Calculated properties

| formula | symmetry | functional | remark | result |
|---|---|---|---|---|
| NbVW4 | P4/mmm | r²SCAN | - | niobium 4d density of states at the Fermi energy per eV per niobium atom 0.30; vanadium 3d density of states at the Fermi energy per eV per vanadium atom 0.42; tungsten 5d density of states at the Fermi energy per eV per tungsten atom 0.24 |
| Ta3Si | I-4 | r²SCAN | - | interband ε_2 at 0.5 eV 79; interband ε_2 at 0.75 eV 55; interband ε_2 at 1 eV 42; interband ε_2 at 1.25 eV 36; interband ε_2 at 1.5 eV 29; interband ε_2 at 2 eV 24 |
| NbNi4Ag | F-43m | r²SCAN | - | niobium electric field gradient (V_zz) 0.00 ×10²¹ V/m²; nickel electric field gradient (V_zz) -3.42 ×10²¹ V/m²; Ni quadrupolar asymmetry parameter η_Q 0.00; unsigned quadrupole coupling constant (QCC) of Ni 13.4 MHz; highest NQR transition frequency for Ni 6.71 MHz; silver electric field gradient (V_zz) 0.00 ×10²¹ V/m² |
| La2NiRh3Sb4 | P-4m2 | r²SCAN | - | small-sphere absorption in water over the 400–700 nm range 19 μm²/μm³; small-sphere absorption in water over the 700–1350 nm range 8.8 μm²/μm³ |
| Cr4Zn2CN | P-3m1 | r²SCAN | metallic, and in good metals electrons carry most of the heat | K/G 1.32; longitudinal acoustic velocity 6.46 km s⁻¹; shear wave velocity 3.97 km s⁻¹; average elastic wave velocity v_m 4.38 km s⁻¹; Debye temperature (Θ_D) 577 K; minimum phonon thermal conductivity 1.6 W/(m·K) |
| Mg8RuIr2 | Immm | r²SCAN | - | unscreened Drude plasma frequency ħω_p 3.68 eV; smallest eigenvalue of the unscreened plasma frequency tensor 2.92 eV; first (lowest) plasmon energy 13.18 eV; LSPR quality factor −ε′/ε″ (λ = 633 nm) 0.07; solar-weighted absorptance of an optically thick sample 41 %; daylight transmittance of a 10 nm film 22 % |
| ZnMnTa2O8 | C2 | r2SCAN+U | - | minimum Ta–O interatomic distance 1.79 Å; minimum Mn–O interatomic distance 1.85 Å; minimum Zn–O interatomic distance 1.99 Å |
| K2ZnPb | Cmcm | HSE06 | - | calculated E_g 0.5 eV |
| CuAl2Cl8 | P21/c | HSE06 | - | maximum magnitude of the atomic-sphere moment μ(Cu) 0.66 μB |
| BaSr2PtO6 | P21/c | r²SCAN | - | elastic modulus c46 -6.4 GPa |
| La6ScIn | P4/mmm | r²SCAN | - | d ln μ/d ln V of the magnetic moment μ 4.38; bulk modulus (K) 31.3 GPa |
| Zn2InTeO6 | C2/c | r²SCAN | - | valence-band separation E_v1 − E_v2 within the VBM spin channel 2.30 eV |